Cl4 Cr1 Rb2 (I4/mmm, tetragonal), (100)-oriented surface, 5.0-Å-thick slab by HSE06 → total magnetic moment per atom 0.57 μB per atom
rock-salt PuSb, (001)-oriented surface, 15.4-Å-thick slab by WC → total magnetic moment per atom 2.52 μB per atom
Ce1 Cu1 O1 Te1 (P4/nmm, tetragonal), (100)-oriented surface, 6.0-Å-thick slab by PBEsol+SOC → total magnetic moment per atom 0.24 μB per atom
Al1 Co1 Rh2, (11-20) thin film, ≈8-Å-thick layer by PBEsol → total magnetic moment per atom 0.38 μB per atom